First-principles data

According to BLYP, Al2ScGaO6 (space group Cm) (remark: doubtful: it includes the strain energy of another functional's geometry) has a formation energy per atom of -2.92 eV/atom.
According to PET-OMAD-S (machine-learned potential), a sheet of In4TeS3 has a mixing enthalpy ΔH_mix with respect to InS and InTe in the same 2D structure of 5.394 meV atom⁻¹.
According to optB88-vdW, a sheet of BiSbBr6 (space group R3) (2-layer slab) has a VBM depth below vacuum of 7.19 eV.
At the PBEsol level, TiAl3-type VPd3 (100) (3.8 Å thick film) shows a workfunction of 4.97 eV.